Calculated properties

HSE06 predicts that a two-dimensional crystal of TiHfSe4 has an IP of 5.76 eV.
r2SCAN gives Sc4AgCu [P4/mmm] a cell parameter a of 3.320 Å, a lattice parameter c of 11.25 Å, a density of 4.706 g/cm^3, an avg. NN distance r_NN of 2.886 Å and a shortest interatomic distance d_min of 2.822 Å.
PBEsol gives Ni4Mn4Pd4CoFe3 [P2/m, no. 10] (remark: doubtful) an avg. distance from Co to its 12 NNs of 2.517 Å and an avg. distance from Fe to its 12 NNs of 2.520 Å.
GAM gives the neutral point defect V_{Ge} (site 1 of 5) in AlZr4Ge7 [C2, no. 5] (relative to the pure elements, supercell of 48 atoms) (remark: doubtful: it includes the strain energy of another functional's geometry) a ΔE_f of 3.35 eV.
PET-OMAD-S (machine-learned potential) gives PtLaMg2 [Cmcm, no. 63] a mean atomic volume of 23.0 Å³ per atom.
PBEsol predicts that the (001) surface of PdBiTe [P213] (10.0 Å film) has a workfunction of 4.34 eV.
r2SCAN gives Sb substituting for Ta (next to 6 C) in TaNbCN [P3m1] (1 in 12) a DOS within ~0.4 eV of E_F of 0.363 states/eV per atom.
r2SCAN predicts that the point defect P_{Ag} in tetragonal GaAgS2 (substituted fraction x = 1/10) has a lattice parameter c of 10.22 Å, a mean dopant–neighbour distance over the 4 closest atoms of 2.516 Å and a relative change in mean atomic volume of 0.208 %.
PBEsol predicts that Nb substituting for Hf in SrHfO3 [R-3c] (1 in 6) has a total magnetization of the cell of 0.920 μ_B and a maximum local spin moment of 0.398 μ_B.
r2SCAN+D3(BJ)-ATM predicts that Br substituting for O (next to 2 Ga and 1 Ta) in wolframite-type GaTaO4 [P2/c] (1 in 16) (remark: doubtful: a missing or small moment may come from starting with too little spin, or none) has a substitution energy E_sub of 6.61 eV.
HSE06 predicts that vanadium on the tantalum site in Al5Zn2Ta [C2/m, no. 12] (substituted fraction x = 1/4) has a DOS within ~0.4 eV of E_F of 0.313 states/eV per atom.
optB86b-vdW predicts that the (10-10) surface plane of Sn2ZnHf6 [P-62m, no. 189] (19.8-Å-thick slab) has a workfunction of 4.20 eV.